Q: What does r²SCAN give for ordered Mg0.5Cd0.5PtO3 [R3, no. 146] (remark: without LO-TO splitting)?
A: The maximum zone-center phonon frequency (no LO-TO splitting) is 627 cm-1.

Task: estimate the r2SCAN+rVV10 result for Al5NP4 [Imm2, no. 44].
Answer: calculated min. direct gap 0.835 eV

Task: estimate the WC result for Na2PdO3 [C2/m, no. 12].
Answer: calculated bandgap 1.10 eV

Task: estimate the HSE result for ScPS2Se2 [C2, no. 5].
Answer: calculated min. direct gap 1.910 eV and harmonic average of the effective mass of holes over crystal directions 1.165 m_e

Task: estimate the r²SCAN result for ordered Sn0.5Ge0.5 [P3m1, no. 156] (-0.75% biaxial strain in the (11-20) plane).
Answer: atomic volume 28.5 Å³ per atom

Task: estimate the r²SCAN result for MgCd4Hg3S8 [P3m1].
Answer: lowest Γ-point phonon frequency excluding acoustic modes (imaginary reported as negative) 16.42 cm-1, directionally averaged lattice thermal conductivity κL at 300 K 2.221 W/(m·K), 300 K lattice thermal conductivity (LTC) transverse to the c axis 2.795 W/(m·K), c-axis component of the lattice thermal conductivity tensor at 300 K 1.074 W/(m·K) and directionally averaged lattice thermal conductivity at 300 K without isotope scattering 2.271 W/(m·K)

Q: What does r²SCAN give for KMg4Sb3 [R-3m, no. 166] (+1% biaxial strain in the (0001) plane)?
A: The lowest Γ-point phonon frequency excluding acoustic modes (imaginary reported as negative) is 50.12 cm-1.

Task: estimate the r2SCANh result for rhombohedral KNbO3 [R3m].
Answer: calculated bandgap 3.51 eV

Task: estimate the LDA result for ordered In0.25Al0.5Ga0.25P0.5Sb0.5 [Pm, no. 6] (remark: doubtful: the gap is so narrow that the bands may be crossed or inverted).
Answer: calculated bandgap 0.11 eV

Task: estimate the GGA-PBEsol result for BaCaCdS3 [Cmcm, no. 63].
Answer: ΔHf -1.64 eV atom⁻¹

Task: estimate the GGA-PBEsol result for Cs2SrSnTe4 [I-42m, no. 121].
Answer: ΔHf -0.93 eV atom⁻¹

Q: What does GGA-PBEsol give for IrIn2 [P4/mmm]?
A: The ⟨ρλ⟩ (orientational average) is 15.91 10⁻¹⁶ Ω m², the resistivity–mean free path product in the basal plane is 16.56 10⁻¹⁶ Ω m², the ρλ along the c-axis is 14.74 10⁻¹⁶ Ω m², the Poisson's ratio (Hill) is 0.317, the polycrystalline longitudinal sound velocity is 3.877 km/s and the polycrystalline transverse sound velocity is 2.007 km/s.

Q: What does GGA-PBEsol give for V3Mo2 [R-3m]?
A: The stiffness matrix element C33 is 289.3 GPa, the stiffness matrix element C44 is 99.78 GPa, the Poisson's ratio (Hill) is 0.351, the polycrystalline longitudinal sound velocity is 6.328 km/s, the polycrystalline transverse sound velocity is 3.030 km/s and the Debye temperature derived from elastic moduli is 422.7 K.

Task: estimate the optB86b-vdW result for K2TeBr4I2 [C2/m, no. 12].
Answer: harmonic average of the effective mass of holes over crystal directions 1.233 m_e

Q: What does vdW-DF-C09 give for Al3PSb2 [I-4m2, no. 119] (+1% biaxial strain in the (110) plane)?
A: The calculated bandgap is 0.84 eV.

Q: What does r2SCAN+D3(BJ) give for BaCaBiTaO6 [R3, no. 146] (remark: doubtful)?
A: The harmonic average of the effective mass of holes over crystal directions is 0.962 m_e.